First-principles data

Task: estimate the r²SCAN+U result for NiCr2O6 (space group No. 136).
Answer: energy of formation -1.59 eV/atom

Task: estimate the r2SCAN result for ScTiRh2 (space group No. 139).
Answer: energy of formation -0.90 eV/atom

Task: estimate the r²SCAN+rVV10 result for Tl2ZnSiSe4 (space group No. 121).
Answer: energy of formation -0.61 eV/atom

Q: What does r²SCAN+U give for K2V5O13 (space group No. 5)?
A: The energy of formation is -2.34 eV/atom.

Q: What does r2SCAN give for BaGeN2 (space group I-42d)?
A: The energy of formation is -0.63 eV/atom.

Task: estimate the r²SCAN+rVV10 result for Rb2MgBr2Cl2 (space group No. 139).
Answer: energy of formation -2.13 eV/atom

Q: What does r²SCAN+U give for LiMnF3 (space group No. 221)?
A: The energy of formation is -2.72 eV/atom.

Task: estimate the r²SCAN+D4 result for C4H8S2Br2 (space group No. 5).
Answer: energy of formation -0.12 eV/atom